First-principles data

At the TM level, PbGe$_{2}$SeTe$_{2}$ [Immm, no. 71] (remark: doubtful: it includes the strain energy of another functional's geometry) shows a formation energy from the elements of -0.18 eV/atom.
At the DFT (LDA) level, PtSn$_{2}$S$_{4}$Se$_{2}$ [C2/m, no. 12] (remark: doubtful: it includes the strain energy of another functional's geometry) shows a formation energy from the elements of -0.51 eV/atom.
According to rev-vdW-DF2, Ni$_{2}$PtMn$_{3}$ [Pmma, no. 51] (remark: doubtful: it includes the strain energy of another functional's geometry) has a formation energy from the elements of -0.04 eV/atom.
At the MACE-MPA-0 (machine-learned potential) level, TiHfScKO$_{6}$ [F$\bar{4}$3m, no. 216] shows a formation energy from the elements of -2.89 eV/atom.
According to r2SCAN-L, HfPd2Se6 [C2/m] (remark: doubtful: it includes the strain energy of another functional's geometry) has a formation energy from the elements of -0.65 eV/atom.
At the DFT-PBEsol level, TiHfFeLiO$_{6}$ [R3, no. 146] shows a formation energy from the elements of -2.63 eV/atom.
According to hybrid DFT (HSE06), Au$_{2}$YbLiP$_{2}$ [P$\bar{3}$m1, no. 164] has a formation energy from the elements of -0.64 eV/atom.
At the LAK level, Hf2GeSi2 [P4/mbm] (remark: doubtful: it includes the strain energy of another functional's geometry) shows a formation energy from the elements of -0.25 eV/atom.
According to DFT-PBEsol, Fe$_{4}$Se$_{5}$ [Cmcm, no. 63] (remark: not the ground state) has a formation energy from the elements of -0.09 eV/atom.
According to BLYP, B2Al2AsSb3 [Fmm2] has a formation energy from the elements of 0.06 eV/atom.
According to N12, Al$_{2}$Rh$_{4}$FeHg [P4/mmm, no. 123] has a formation energy from the elements of -0.45 eV/atom.
At the HSE06+D3(BJ) level, V$_{2}$SnS$_{2}$Se$_{4}$ [C2/m, no. 12] (remark: doubtful: it includes the strain energy of another functional's geometry) shows a formation energy from the elements of -0.58 eV/atom.
At the DFT (r2SCAN) level, Sn$_{6}$Se$_{5}$ [C2/m, no. 12] shows a formation energy from the elements of -0.26 eV/atom.
At the GAM level, FeBiO$_{3}$ [R3c, no. 161] (remark: not the ground state; doubtful) shows a formation energy from the elements of -1.07 eV/atom.
According to DFT-PBEsol, AgLa$_{5}$Se$_{8}$ [I$\bar{4}$, no. 82] has a formation energy from the elements of -1.82 eV/atom.
According to WC, Ni$_{3}$Rh$_{2}$ [I4/mmm, no. 139] (remark: doubtful: it includes the strain energy of another functional's geometry) has a formation energy from the elements of 0.07 eV/atom.
At the DFT-PBEsol level, Pt$_{4}$Pd$_{4}$Si$_{3}$Ge [I4mm, no. 107] shows a formation energy from the elements of -0.63 eV/atom.
At the MS2 level, NbZr$_{2}$HfS$_{8}$ [C222, no. 21] (remark: doubtful: it includes the strain energy of another functional's geometry) shows a formation energy from the elements of -1.38 eV/atom.
According to rVV10, CBrN [P4/nmm, no. 129] has a formation energy from the elements of 0.31 eV/atom. As measured, CBrN (Pmmn) has a formation enthalpy of 32.5 kcal/mol (298 K, alkaline hydrolysis calorimetry).
At the BEEF-vdW level, Zr$_{6}$SiP$_{2}$ [P$\bar{6}$2m, no. 189] (remark: doubtful: it includes the strain energy of another functional's geometry) shows a formation energy from the elements of -0.95 eV/atom.
According to BEEF-vdW, Sn4Te5S [C2/m] (remark: doubtful: it includes the strain energy of another functional's geometry) has a formation energy from the elements of -0.17 eV/atom.
According to hybrid DFT (HSE06), PdCo$_{3}$Mn$_{4}$ [P4/mmm, no. 123] (remark: doubtful: it includes the strain energy of another functional's geometry) has a formation energy from the elements of -0.08 eV/atom.
According to r2SCAN+D3(BJ), C12H12Cl4AgN2 [P-1] (remark: doubtful: a missing or small moment may come from starting with too little spin, or none) has a formation energy from the elements of -0.22 eV/atom.
According to RPA@PBEsol, NiCo$_{2}$Fe$_{4}$Mn [I4/mmm, no. 139] (remark: doubtful: it includes the strain energy of another functional's geometry) has a formation energy from the elements of -0.02 eV/atom.
According to DFT (LDA), AlAg$_{4}$ [R$\bar{3}$m, no. 166] has a formation energy from the elements of -0.05 eV/atom.
According to DFT (r2SCAN), WGa12 [Im-3] (remark: doubtful) has a formation energy from the elements of -0.01 eV/atom.
According to revTPSS, Y2TeO6 [I-42m] has a formation energy from the elements of -2.34 eV/atom.
According to DFT-PBEsol, Mo$_{5}$MgS$_{8}$ [F$\bar{4}$3m, no. 216] has a formation energy from the elements of -0.67 eV/atom.
According to HSE06+D3(BJ), Hf$_{2}$VTiS$_{8}$ [P$\bar{3}$m1, no. 164] (remark: doubtful: it includes the strain energy of another functional's geometry) has a formation energy from the elements of -1.56 eV/atom.
At the hybrid DFT (HSE06) level, Zn$_{2}$WTi$_{5}$ [I4/mmm, no. 139] shows a formation energy from the elements of -0.06 eV/atom.
At the DFT-PBEsol level, Ga$_{2}$InSc$_{2}$N$_{5}$ [P$\bar{1}$, no. 2] (P$\bar{1}$ ordered phase, 44% dissimilar pairs) shows a formation energy from the elements of -0.82 eV/atom.
At the r2SCAN+D3(BJ) level, Nb$_{2}$CSe$_{2}$ [P$\bar{3}$m1, no. 164] shows a formation energy from the elements of -0.93 eV/atom.